Calculated properties

We ran LAK ΔSCF on r²SCAN geometries on an O atom (of a hydroxyl; neighbours Zn at 1.94 Å (which has 3 O), Zn at 2.01 Å (4 O), Zn at 2.15 Å (4 O); H at 0.994 Å; 0.99 Å from the defect) at interstitial H (charge +1; as a hydroxyl; nearest metals Zn at 2.4 Å, Zn at 2.5 Å, Zn at 2.5 Å, Zn at 2.6 Å and Ga at 2.8 Å) in amorphous In-Ga-Zn oxide (In:Ga:Zn = 1:3:6) (remark: a learned potential made the glass; without the cell's charged background, about 0.2 eV higher per unit of positive charge) and found that its O 1s chemical shift in binding energy, referenced to the average of all O sites in the defect-free film is 2.14 eV.
When a Mo substitutional on Hf in m-HfO2 (charge -3, spin 1/2, about C1 symmetry, nucleus: O with 3 Hf at 2.08 to 2.14 Å, 2.77 Å from the atom with the most spin) is calculated with r²SCAN on HSE06 geometries (remark: this charge is never the stable one), the ¹⁷O quadrupolar coupling constant C_Q is 1.44 MHz and the site spin magnetisation (Voronoi-cell integration) is 0.028 electrons.
We ran r²SCAN ΔSCF on HSE06 geometries on a Si atom (bonded to 4 Si at 2.35 to 2.37 Å; 2.0 Å into the Si from the interface) in a stack of SiO2/Si(001) interface (remark: atoms' shifts narrowly missed their lab check; one small model of the interface; the frozen core made Si's shifts 12% too large in test molecules) and found that its Si 2p binding energy shift relative to the average inside the Si layer is -0.01 eV.
We ran HSE06 on r²SCAN geometries on an O atom (bonded to 3 In and 1 Zn; 3.63 Å from the defect) at interstitial H (charge +1; as a hydroxyl; nearest metals Zn at 2.5 Å, In at 2.5 Å, Ga at 2.6 Å, Zn at 2.7 Å and Zn at 3.0 Å) in a-In–Ga–Zn–O with cation ratio In:Ga:Zn = 5:1:6 (remark: such values missed their lab check; a learned potential made the glass; includes a lasting rearrangement of the glass) and found that its ¹⁷O NMR quadrupolar coupling parameter C_Q is -0.81 MHz.
We ran ωB97M-V//ωB97X-D3(BJ) on gaseous GeOBr2 (name: dibromooxogermanium) and found that its proportion of O 2p character in the vertically ionised molecular orbital is 86 %, its proportion of Br 4p character in the vertically ionised molecular orbital is 11 % and its root-mean-square orbital radius r_rms of the electron removed by vertical ionization is 1.4 angstrom.
We ran harmonic transition-state theory on rev-vdW-DF2 on the reaction CHNH* → CNH* + H* on Si-terminated NiSi2(111) (remark: this method missed its lab check on barriers) and found that its log₁₀ of the forward rate constant k_f (s⁻¹) at 200 °C is 2.8, its log₁₀ of the forward rate constant k_f (s⁻¹) at 300 °C is 4.6, its log₁₀ of the forward rate constant k_f (s⁻¹) at 400 °C is 5.9 and its log10(k_rev/s⁻¹) at 300 °C, per site at unit coverages is 9.0.
When polar orthorhombic (Pca21) Hf0.5Zr0.5O2 with Lu on 12.5% of the cation sites and Nb on 12.5% of the cation sites (stress-free, one quasi-random Hf12Zr12Lu4Nb4O64 cell, uniform polarization reversal with oxygen crossing the cation planes, through Pbcm) is calculated with r2SCAN (remark: the same calculation in r2SCAN+rVV10 missed its lab check; real films switch at far lower fields), the intrinsic coercive field from the maximum slope of the switching path, forward is 16.2 MV/cm and the intrinsic coercive field from the maximum slope of the switching path, backward is 16.4 MV/cm.
When the aqueous equilibrium [TaO(OH)3(H2O)2] + C2F3O2⁻ + H⁺ ⇌ [Ta(C2F3O2)(OH)4(H2O)] + H2O (ligand, in any protonation state: trifluoroacetate) is calculated with PBE0-D3(BJ)/SMD//B3LYP-D4 with no outer waters and a literature proton hydration energy (remark: not checked against measurements, and ωB97M-V/SMD's mean absolute error on binding constants is 8.1 log units), the decimal logarithm of the equilibrium constant K at 25 °C is 7.3.
When C (space group Fd-3m, No. 227) ([100] tensile test at a constant confining pressure of 4 GPa, other stresses relaxed, stress and strain measured from the hydrostatically compressed state) is calculated with PBEsol, the true stress in tension at 15% strain is 136.1 GPa, the true stress in tension at 17.5% strain is 153.2 GPa, the true stress in tension at 20% strain is 168.4 GPa, the true stress in tension at 22.5% strain is 181.4 GPa, the true stress in tension at 25% strain is 192.8 GPa and the true stress in tension at 27.5% strain is 202.5 GPa.
When N on O's site next to a vacancy of O in α-Al2O3 (space group R-3c) (charge -1, C1 symmetry, atom: the defect's N, with 4 Al as neighbours) is calculated with r2SCAN, the highest single-atom vibrational wavenumber with all other atoms frozen is 849 cm-1, the middle principal Einstein frequency of the atom with the rest of the lattice held fixed is 737 cm-1 and the ν̃_E (softest axis, all other atoms fixed) is 563 cm-1.
When the reaction O-H* + Ru(EtCp)2 → O-Ru(EtCp)* + EtCpH (Ru(EtCp)2 = bis(ethylcyclopentadienyl)ruthenium) at a full inhibitor layer of trimethoxy(propyl)silane (bound by Si(nPr)(OMe)3 + H* → SiC5H13O2* + CH4O; 1.6 per nm²), less one molecule per cell, on amorphous Ta2O5 surface bearing 4.7 OH groups per nm² (1.27 nm² surface unit cell) is calculated with ωB97M-V//r²SCAN+rVV10 (remark: not checked against measurements; from a constrained structure, not a true saddle; one patch of a glass that a learned potential made; the slab has a lower form), the saddle-point energy relative to the isolated reactants is -0.07 eV, the activation energy from the adsorbed state is 1.13 eV and the increase in TS energy caused by the inhibitor, relative to the uninhibited surface, each at its best site is -0.31 eV.
We ran r2SCAN on a Zn atom (bonded to 4 O; 3.35 Å from the defect) at interstitial H (charge -1; as a hydroxyl; nearest metals Ga at 2.4 Å, In at 2.4 Å, Ga at 2.6 Å, Ga at 2.7 Å and Ga at 3.3 Å) in amorphous In-Ga-Zn oxide (In:Ga:Zn = 1:4:1) (remark: such values missed their lab check; a learned potential made the glass; metals trap two of the electrons, and in HSE06 such forms are almost never as stable as charge +1; includes a lasting rearrangement of the glass) and found that its ⁶⁷Zn quadrupolar coupling constant C_Q is 15.3 MHz and its EFG tensor asymmetry is 0.68.
We ran PBE0-D3(BJ)//ωB97X-D3(BJ) on gaseous ZnMe(OCH2CF3) (name: methyl(2,2,2-trifluoroethoxo)zinc) (remark: not checked against measurements) and found that its IP_vert is 9.93 eV, its adiabatic ionization energy is 9.51 eV, its adiabatic electron affinity (AEA) is 0.22 eV and its anion VDE is 1.26 eV.
We ran optB88-vdW//rev-vdW-DF2 on Pt(MeCp)(CH2)(CH3)2 adsorbed on Pt(111) (remark: the same calculation in rev-vdW-DF2 missed its lab check) and found that its E_f [reference phases: Pt(s), CH4(g), H2(g)] is 7.26 eV.
When pseudomorphic V/Al(100) is calculated with r²SCAN+rVV10, the biaxial misfit strain relative to the film's own bcc (100) plane (tensile positive) is -5.2 %.
We ran RPBE//rev-vdW-DF2 on SiO/Ir(111) (remark: the same calculation in rev-vdW-DF2 missed its lab check on binding energies) and found that its G_ads (harmonic), 10 Pa, 200 °C is -1.36 eV, its G_ads (harmonic), 10 Pa, 300 °C is -1.13 eV and its G_ads (harmonic), 10 Pa, 400 °C is -0.89 eV.
We ran LDA on rutile TiO2 with 2 Y for Ti and 1 O vacancy in 8 formula units (lowest arrangement found, (110) film at 0% biaxial strain, space group Imm2, the ideal rutile cell's axes a ≤ b) (remark: not checked against measurements; for one orientation of the dopants; undoped rutile TiO2 comes out much too soft; includes local shifts around the defects) and found that its site-averaged Ti polar displacement δ_a is 0.076 angstrom, its average Ti polar off-centering along b is 0.076 angstrom, its mean Ti polar displacement ⟨u_c⟩ is 0.000 angstrom and its P_ion (formal charges) is 9.7 μC cm⁻².
When a free-standing [110] NW (diameter 1.09 nm) of Ta (space group Im-3m, No. 229) (24 atoms per period) is calculated with r2SCAN (remark: magnetic here, unlike the bulk, perhaps spuriously; functionals differ widely on its moments), the density of states at the Fermi level is 0.914 states/(eV atom).
We ran r²SCAN+rVV10 on anatase TiO2 co-doped with 1 Gd and 1 Ta on Ti sites per 8 formula units (most stable configuration found, fully relaxed cell, P1 symmetry) (remark: not checked against measurements) and found that its average bond length at the Ti sites is 1.938 angstrom, its effective number of nearest neighbors around Ti is 5.7, its average bond length at the Gd sites is 2.242 angstrom, its effective number of nearest neighbors around Gd is 5.8, its average bond length at the Ta sites is 1.972 angstrom and its effective number of nearest neighbors around Ta is 5.9.
When the aqueous cleavage of the Si-O bond of Si(OSiH3)2(OH)-OH (a cluster model of SiO2) by HF with H3O⁺ (3 further explicit waters, etchant at 1 mol/L, its parts already together, associative path) is calculated with ωB97M-V/SMD//B3LYP-D4 (remark: this method missed its lab check; the change with temperature is unreliable), the Gibbs energy of activation at 80 °C taken as the largest increase from the reactants or any preceding minimum is 78.5 kJ mol⁻¹ and the log10 k (Eyring, per bond, k in s⁻¹, 80 °C, 1 M preassociated etchant) is 1.3.
When the gas-phase dissociation MeSO3H⁺ → CH2SO2OH⁺ (as loosely held pieces) + H (parent molecule: methanesulfonic acid) is calculated with ωB97M-V//ωB97X-D3(BJ) (remark: not checked against measurements; DFT may falsely share the charge between the ion's pieces), the dissociation energy D_0 is 0.27 eV.
When P42/nmc ZrO2 with 12.5 cation% Si layered plane by plane into adjacent cation planes normal to the polar phase's b-axis (σ = 0, Zr28Si4O64 supercell) is calculated with r²SCAN+rVV10, the average Bader charge of Si is 3.31 e, the average Bader charge of Zr is 2.70 e and the average Bader charge of O is -1.39 e.
We ran LAK ΔSCF on r²SCAN geometries on an O atom (neighbours Ga at 1.89 Å (which has 5 O), Zn at 2.11 Å (5 O), In at 2.14 Å (5 O), In at 2.29 Å (5 O); 2.58 Å from the defect) at an O vacancy holding one H (charge +1; as H on metal; the missing O was bonded to 3 In and 1 Zn; nearest metals Zn at 1.8 Å, In at 2.2 Å, In at 2.3 Å, In at 2.5 Å and Zn at 3.0 Å) in amorphous form of InGaZnO4 (remark: not checked against measurements; a learned potential made the glass; without the cell's charged background, about 0.2 eV higher per unit of positive charge) and found that its O 1s chemical shift in binding energy, referenced to the average of all O sites in the defect-free film is 0.25 eV.
When gaseous CoF(CO)2 (name: dicarbonylfluorocobalt) is calculated with ωB97M-V//ωB97X-D3(BJ) (remark: spin-contaminated), the Co 3d character of the excess-electron orbital in the relaxed anion is 87 %, the Co 4s character of the excess-electron orbital in the relaxed anion is 11 % and the excess-electron orbital RMS radius (optimised anion) is 1.0 angstrom.